Calculated properties

decomposition of adsorbed CH2CCH to adsorbed CH2C and adsorbed CH on the Cu(111) surface; RPBE//rev-vdW-DF2; activation barrier from the adsorbed reactant: 1.66 eV
PdAl [P213], (110) surface, outer planes as cut: Al/AlPd/Pd/Pd at depths of 0.0/0.7/1.4/1.7 Å; r²SCAN+rVV10//rev-vdW-DF2 (remark: not checked against measurements); surface energy: 2.10 J/m²
reaction NH3* + Cl* → NH2* + HCl* on Ni/Si-terminated NiSi(010) (axes b < a < c); harmonic transition-state theory on RPBE//rev-vdW-DF2 (remark: a lower minimum lies just before the saddle); log10 of the forward rate constant in s⁻¹ (200 °C, per site at unit coverages): 2.3; log10 of the forward rate constant in s⁻¹ (300 °C, per site at unit coverages): 4.4; log10 of the forward rate constant in s⁻¹ (400 °C, per site at unit coverages): 5.9
clean W(110), reaction [S]* + Mo(NtBu)2(NMe2)2 → NMe2* + [S]Mo(NtBu)2(NMe2)* (Mo(NtBu)2(NMe2)2 = bis(tert-butylimido)bis(dimethylamido)molybdenum) at a full inhibitor layer of butanethiol (bound by BuSH → C4H9* + S* + ½ H2; 2.7 per nm²), at a gas pressure of 10 Pa, in a 1.48 nm² simulation cell; transition-state theory on rev-vdW-DF2//r²SCAN+rVV10 (remark: not checked against measurements; an unconfirmed saddle; the product can fall back, so it assumes a further step that takes 1 s; the separated products may be too high; with estimated vibrations); log10 of the net rate per site in s⁻¹, ignoring competing reactions (150 °C): -26.4; log10 of the net rate per site in s⁻¹, ignoring competing reactions (250 °C): -25.1; log10 of the net rate per site in s⁻¹, ignoring competing reactions (350 °C): -24.2
hafnon (HfSiO4), interstitial H (H_i), charge +1, C1 symmetry, local vibrational mode: the 3rd highest of 4, a bend or wag of H across its bond to O, in a phonon gap; HSE06 at r²SCAN's lattice (remark: its lab check passed, but had no case like this); harmonic wavenumber: 830 cm-1
P42/nmc tetragonal HfO2:(Nb,N), Nb on 6.25% of cation sites, N on 3.12% of anion sites, stress-free, Hf30Nb2O62N2 SQS supercell, one configuration; r²SCAN+rVV10 (remark: the cell is held, and may deform if free); mean Born effective charge of Nb: 5.72 e; mean Born effective charge of Hf: 5.30 e; mean Born effective charge of O: -2.65 e; mean Born effective charge of N: -3.06 e
β-Si3N4(0001) surface with OH and NH densities of 6.0 and 6.0 nm⁻², respectively, reaction O-H* + Mo(C6H6)2 → O-Mo(C6H6)(C6H6·H)*, surface cell area 1.50 nm²; r²SCAN+rVV10 (remark: the slab has a lower form); Bader charge of the reacting O atom at the transition state: -1.57 e; Bader charge of the reacting H atom at the transition state: 0.12 e; Bader charge of the reacting Mo atom at the transition state: 1.24 e; Bader charge of the reacting C atom at the transition state: -0.06 e
an isolated pair of neutral Tc and Cd atoms, lowest electronic state found; scalar-relativistic r²SCAN; energy of the next electron configuration found above the lowest (0.9 Å apart): 0.33 eV; energy of the next electron configuration found above the lowest (1 Å apart): 0.55 eV; energy of the next electron configuration found above the lowest (1.1 Å apart): 0.59 eV; energy of the next electron configuration found above the lowest (1.2 Å apart): 0.33 eV; energy of the next electron configuration found above the lowest (1.3 Å apart): 0.03 eV; energy of the next electron configuration found above the lowest (1.4 Å apart): 0.20 eV